We ran ωB97M-V/SMD//B3LYP-D4 on the first transition state in the aqueous cleavage of the Si-F bond of Si(OSiH3)2(OH)-F (a cluster model of fluorinated SiO2) by acid hydrolysis with H3O⁺ (3 further explicit waters, etchant at 1 mol/L, associative path; at this point: Si-O forms) and found that its WBI of the Si–F bond to the leaving group is 0.57, its IAO net charge q(Si) of the central atom is 1.97 e, its intrinsic atomic orbital (IAO) charge of the departing fluorine is -0.60 e and its Si-O Wiberg bond order (forming bond) is 0.19.